Simulation summary

diamond cubic Si (space group Fd-3m), In on Si's site next to interstitial Fe, charge 0, spin 3/2, about C2v symmetry, nucleus: In with 4 Si at 2.51 to 2.62 Å and 1 Fe at 2.74 Å, part of the defect, 2.74 Å from the atom with the most spin by PBEsol on HSE06 geometries => net spin on the atom (in its Voronoi cell) 0.080 electrons